Computed values

Q: What does r2SCAN+U give for BaTi4O6 in Pmm2?
A: The net magnetic moment is 0.0 μB per atom.

Task: estimate the r²SCAN result for Co3Ni5 in P2/m.
Answer: net magnetic moment 1.1 μB per atom

Task: estimate the r2SCAN+rVV10 result for TlPbIn2Br6 in R3.
Answer: net magnetic moment 0.0 μB per atom

Task: estimate the r²SCAN result for FeRh4Zn2Ga in P4/mmm.
Answer: net magnetic moment 0.6 μB per atom

Task: estimate the r2SCAN+U result for TlMnO3 in C2/c.
Answer: net magnetic moment 0.0 μB per atom

Task: estimate the r²SCAN result for Mo2Co3Ir3 in P-6m2.
Answer: net magnetic moment 0.5 μB per atom

Task: estimate the r²SCAN result for Cu2CrSiS4 in I-42m.
Answer: net magnetic moment 0.0 μB per atom

Q: What does r2SCAN+rVV10 give for C6H22CuN4O8 in P-1?
A: The net magnetic moment is 0.0 μB per atom.

Task: estimate the r²SCAN result for LaFe4Si in Cmmm.
Answer: net magnetic moment 0.0 μB per atom

Task: estimate the r²SCAN result for Ti3As in P42/n.
Answer: net magnetic moment 0.0 μB per atom

Q: What does r²SCAN give for W2Fe5SiB2 in P4/mbm?
A: The net magnetic moment is 0.0 μB per atom.

Q: What does r²SCAN give for BaIrTeO6 in P312?
A: The net magnetic moment is 0.1 μB per atom.

Q: What does r²SCAN give for Mg3FePt4 in P4/mmm?
A: The net magnetic moment is 0.0 μB per atom.

Task: estimate the r2SCAN+rVV10 result for BaSr2GaO in P4/mmm.
Answer: net magnetic moment 0.0 μB per atom

Task: estimate the r2SCAN+U result for Ca2CrNbO6 in I4/m.
Answer: net magnetic moment 0.0 μB per atom

Q: What does r2SCAN+rVV10 give for TlAg2RuCl6 in R-3?
A: The net magnetic moment is 0.0 μB per atom.